Simulation summary

HSE predicts that WFe4 (I4/mmm) has a ΔHf of 0.1 eV per atom.
SG4 predicts that TaWMo (Amm2) (remark: doubtful: it includes the strain energy of another functional's geometry) has a ΔHf of -0.1 eV per atom.
DFT-LDA predicts that InVSe2 (P-6m2) (remark: doubtful: it includes the strain energy of another functional's geometry) has a ΔHf of -0.6 eV per atom.
HSE gives Sb3GaS4Te2 (Cm) a ΔHf of -0.2 eV per atom.
DFT-LDA predicts that BaIrGe2 (R-3m) has a ΔHf of -0.6 eV per atom.
DFT-LDA predicts that FrGaTe2 (P6_3/mmc) has a ΔHf of -0.4 eV per atom.
PET-MAD-S 1.6 (machine-learned potential) gives RbK2WS4 (I-42m) a ΔHf of -1.2 eV per atom.
WC gives Au2HgGeS2Te2 (Fmm2) (remark: doubtful: it includes the strain energy of another functional's geometry) a ΔHf of 0.0 eV per atom.
PET-OMAD-S (machine-learned potential) predicts that SrPtSb (P6_3/mmc) has a ΔHf of -0.9 eV per atom.
PET-OMat-S (machine-learned potential) gives Pt9Al2In (P-3m1) a ΔHf of -0.6 eV per atom.
r²SCAN gives CuGaSeS (Cc) a ΔHf of -0.6 eV per atom.
Measurements on Ni3Sn (LT, P63/mmc) find a formation enthalpy of -99.6 kJ/mol (298 K, nominal composition Ni0.74Sn0.26, tin solution calorimetry). DFT-LDA gives L12 Ni3Sn (Pm-3m) a ΔHf of -0.2 eV per atom.
As measured, AgNCO (P21/m) has a formation enthalpy of -88.3 kJ/mol, or -0.229 eV/atom (298.15 K). DFT-LDA gives AgNCO (P2_1/m) (remark: doubtful: it includes the strain energy of another functional's geometry) a ΔHf of -0.3 eV per atom.
MACE-MPA-0 (machine-learned potential) gives ordered In0.6Al0.4As0.6Sb0.4 (R3m) a ΔHf of -0.2 eV per atom.
PET-OMAD-S (machine-learned potential) predicts that ordered In0.375Ga0.625P (R3m) has a ΔHf of -0.3 eV per atom.
GGA-PBEsol predicts that ordered Cd0.25Zn0.75S0.75Se0.25 (Pmm2) has a ΔHf of -0.7 eV per atom.
DFT-LDA predicts that Ta2Ru (P-3m1) has a ΔHf of -0.3 eV per atom.
As measured, TiAl3 (I4/mmm) has a formation enthalpy of -34 kcal/mol. AM05 predicts that D019 titanium trialuminide has a ΔHf of -0.3 eV per atom.
HSE gives IrRhIn2 (Fm-3m) (remark: doubtful: it includes the strain energy of another functional's geometry) a ΔHf of -0.4 eV per atom.
r²SCAN predicts that InB2P2Sb (P3m1) has a ΔHf of 0.2 eV per atom.
MACE-MPA-0 (machine-learned potential) predicts that Pb3ZnS3Se (P3m1) has a ΔHf of -0.4 eV per atom.
DFT-LDA predicts that WVN (C2/m) (remark: doubtful: it includes the strain energy of another functional's geometry) has a ΔHf of -0.9 eV per atom.
HSE gives KPS (P2_1/m) (remark: doubtful: it includes the strain energy of another functional's geometry) a ΔHf of -0.7 eV per atom.
MACE-MPA-0 (machine-learned potential) gives Sr4HfGe3O12 (P-1) a ΔHf of -2.7 eV per atom.
r2SCAN+rVV10 gives Zr2Bi (I4/mmm) (remark: doubtful: it includes the strain energy of another functional's geometry) a ΔHf of -0.4 eV per atom.
r²SCAN predicts that HfZr2MoN4 (P3m1) has a ΔHf of -1.4 eV per atom.
vdW-DF2 predicts that ordered K0.5Na0.5MgBi (P4mm) has a ΔHf of -0.5 eV per atom.
vdW-DF-cx gives TiSi3C4 (R3m) a ΔHf of -0.2 eV per atom.
r²SCAN gives Rb2Cs2ThO4 (C2/m) a ΔHf of -2.2 eV per atom.
rMS-RPBEl predicts that Ti3W3Ge2Si (P-62m) has a ΔHf of -0.4 eV per atom.
HSE predicts that Zr3Co6Al2In (Immm) (remark: doubtful) has a ΔHf of -0.5 eV per atom.
HSE predicts that B5AlAs2Sb4 (P3m1) (remark: doubtful: it includes the strain energy of another functional's geometry) has a ΔHf of 0.3 eV per atom.